DFT results

B2GP-PLYP-D3(BJ)//ωB97X-D3(BJ) predicts that gaseous TaO2F (name: fluorodioxotantalum) (remark: not checked against measurements) has an adiabatic ionization energy (AIE) of 10.70 eV, an electron affinity at the fixed neutral geometry of 2.49 eV, an adiabatic electron affinity (EA_a) of 2.62 eV and a vertical detachment energy of the anion of 2.76 eV. CCSD(T)//ωB97X-D3(BJ) predicts that gaseous RuFCl2 (name: dichlorofluororuthenium) (remark: not checked against measurements; a ground state's spin is unsure) has an adiabatic ionization energy (AIE) of 9.86 eV. ωB97M-V//ωB97X-D3(BJ) predicts that gaseous (CH3)2SiOSi(CH3)2OSi(CH3)3 (remark: not checked against measurements) has an adiabatic ionization energy (AIE) of 5.41 eV. PBE0-D3(BJ)//ωB97X-D3(BJ) predicts that gaseous InCl2(NSi2H6) (name: dichloro(disilylamido)indium) (remark: not checked against measurements; the ion is at best metastable) has an adiabatic ionization energy (AIE) of 8.99 eV. CCSD(T)//ωB97X-D3(BJ) gives gaseous Ni(CO)(PH3) (name: carbonyl(phosphine)nickel) (remark: not checked against measurements; a large triples correction) an adiabatic ionization energy (AIE) of 7.09 eV. ωB97M-V//ωB97X-D3(BJ) gives gaseous GaMe2(NHMe2) (name: (dimethylamine)dimethylgallium) (remark: not checked against measurements) an adiabatic ionization energy (AIE) of 4.71 eV. B2GP-PLYP-D3(BJ)//ωB97X-D3(BJ) gives gaseous MgI2 (name: magnesium diiodide) (remark: not checked against measurements) an adiabatic ionization energy (AIE) of 9.54 eV, an electron affinity at the fixed neutral geometry of 0.51 eV, an adiabatic electron affinity (EA_a) of 1.26 eV and a vertical detachment energy of the anion of 1.95 eV. B2GP-PLYP-D3(BJ)//ωB97X-D3(BJ) predicts that gaseous CClBrI2 (name: bromochlorodiiodomethane) (remark: not checked against measurements) has an AIE (cation rearranges) of 9.08 eV, an electron affinity at the fixed neutral geometry of 1.14 eV, an adiabatic electron affinity (EA_a) of 1.83 eV and a vertical detachment energy of the anion of 2.64 eV. B2GP-PLYP-D3(BJ)//ωB97X-D3(BJ) gives gaseous V(O)H (name: hydridooxovanadium) (remark: not checked against measurements) an adiabatic ionization energy (AIE) of 7.91 eV, an electron affinity at the fixed neutral geometry of 1.05 eV, an adiabatic electron affinity (EA_a) of 1.15 eV and a vertical detachment energy of the anion of 1.21 eV. PBE0-D3(BJ)//ωB97X-D3(BJ) gives gaseous Si(SiCl3)Cl2 (name: dichloro(trichlorosilyl)silicon) an adiabatic ionization energy (AIE) of 7.62 eV. B2GP-PLYP-D3(BJ)//ωB97X-D3(BJ) predicts that gaseous RuO2H2 (name: dihydridodioxoruthenium) (remark: not checked against measurements) has an AIE (cation rearranges) of 9.98 eV, an electron affinity at the fixed neutral geometry of 1.10 eV, an adiabatic electron affinity (EA_a) of 1.75 eV and a vertical detachment energy of the anion of 1.80 eV. r²SCAN-D4//ωB97X-D3(BJ) predicts that gaseous TiO (name: titanium monoxide) has an adiabatic ionization energy (AIE) of 7.02 eV. ωB97M-V//ωB97X-D3(BJ) gives gaseous SiH(nPr) (name: hydrido(propyl)silicon) (remark: not checked against measurements) an adiabatic ionization energy (AIE) of 7.87 eV. ωB97M-V//ωB97X-D3(BJ) predicts that gaseous HfF4 (name: hafnium tetrafluoride) (remark: not checked against measurements) has an adiabatic ionization energy (AIE) of 14.04 eV, an adiabatic electron affinity (EA_a) of 0.38 eV and a vertical detachment energy of the anion of 2.06 eV. ωB97M-V//ωB97X-D3(BJ) predicts that gaseous WOCl3(OH2) (name: aquatrichlorooxotungsten) (remark: not checked against measurements) has an adiabatic ionization energy (AIE) of 8.12 eV. r²SCAN-D4//ωB97X-D3(BJ) gives gaseous [GaF3]2 (name: gallium trifluoride dimer) (remark: not checked against measurements) an adiabatic ionization energy (AIE) of 12.78 eV, an electron affinity at the fixed neutral geometry of 1.17 eV, an adiabatic electron affinity EA_ad (anion undergoes rearrangement) of 2.40 eV and an anion VDE (rearranged anion structure) of 5.20 eV. CCSD(T)//ωB97X-D3(BJ) gives gaseous MoF2Cl3 (name: trichlorodifluoromolybdenum) (remark: not checked against measurements) an adiabatic ionization energy (AIE) of 9.34 eV, an electron affinity at the fixed neutral geometry of 3.54 eV, an adiabatic electron affinity (EA_a) of 4.01 eV and a vertical detachment energy of the anion of 4.29 eV. ωB97M-V//ωB97X-D3(BJ) predicts that gaseous HfF4(OH2) (name: aquatetrafluorohafnium) (remark: not checked against measurements; DFT may falsely share the charge between the ion's pieces) has an adiabatic ionization energy (cation is a weakly bound complex of fragments) of 11.95 eV. PBE0-D3(BJ)//ωB97X-D3(BJ) predicts that gaseous NiO2 (name: nickel dioxide) (remark: a ground state's spin is unsure) has an adiabatic ionization energy (AIE) of 10.63 eV. B2GP-PLYP-D3(BJ)//ωB97X-D3(BJ) gives gaseous NbO2 (name: niobium dioxide) (remark: this method's mean absolute error is over its lab check's limit) an adiabatic ionization energy (AIE) of 7.74 eV. ωB97M-V//ωB97X-D3(BJ) predicts that gaseous BMe(NHtBu) (name: (tert-butylamido)(methyl)boron) (remark: not checked against measurements) has an adiabatic ionization energy (AIE) of 5.40 eV. CCSD(T)//ωB97X-D3(BJ) gives gaseous PtBr (name: platinum monobromide) (remark: not checked against measurements) an adiabatic ionization energy (AIE) of 9.32 eV. PBE0-D3(BJ)//ωB97X-D3(BJ) predicts that gaseous SeH(OEt) (name: ethoxohydridoselenium) (remark: not checked against measurements; the ion is at best metastable) has an adiabatic ionization energy (AIE) of 8.42 eV. r²SCAN-D4//ωB97X-D3(BJ) predicts that gaseous TiBr4 (name: titanium tetrabromide) (remark: not checked against measurements) has an adiabatic ionization energy (AIE) of 10.17 eV, an electron affinity at the fixed neutral geometry of 2.09 eV, an adiabatic electron affinity (EA_a) of 2.58 eV and a vertical detachment energy of the anion of 2.80 eV. r²SCAN-D4//ωB97X-D3(BJ) gives gaseous AsH2Br (name: bromoarsine) (remark: not checked against measurements) an adiabatic ionization energy (AIE) of 9.55 eV, an adiabatic electron affinity (EA_a) of 1.21 eV and a vertical detachment energy of the anion of 2.36 eV. ωB97M-V//ωB97X-D3(BJ) gives gaseous Ru(CO)2(N2) (name: dicarbonyl(dinitrogen)ruthenium) (remark: not checked against measurements; unsure, as CCSD(T) disagrees) an adiabatic ionization energy (AIE) of 7.01 eV. r²SCAN-D4//ωB97X-D3(BJ) predicts that gaseous SnCl3(OEt) (name: trichloro(ethoxo)tin) (remark: not checked against measurements; the ion is at best metastable) has an adiabatic ionization energy (AIE) of 9.57 eV. PBE0-D3(BJ)//ωB97X-D3(BJ) predicts that gaseous Fe(NO)2 (name: dinitrosyliron) (remark: not checked against measurements) has an adiabatic ionization energy (AIE) of 7.90 eV and an electron affinity at the fixed neutral geometry of 1.55 eV. PBE0-D3(BJ)//ωB97X-D3(BJ) gives gaseous ZnMeF (name: fluoro(methyl)zinc) (remark: not checked against measurements) an adiabatic ionization energy (AIE) of 10.61 eV. PBE0-D3(BJ)//ωB97X-D3(BJ) gives gaseous BMeEt (name: ethyl(methyl)boron) an adiabatic ionization energy (AIE) of 6.00 eV. ωB97M-V//ωB97X-D3(BJ) gives gaseous CF3CF2CHF (remark: not checked against measurements) an adiabatic ionization energy (AIE) of 9.47 eV. ωB97M-V//ωB97X-D3(BJ) predicts that gaseous Fe(CO)4 (name: tetracarbonyliron) (remark: unsure, as CCSD(T) disagrees; a ground state's spin is unsure) has an adiabatic ionization energy (AIE) of 6.96 eV.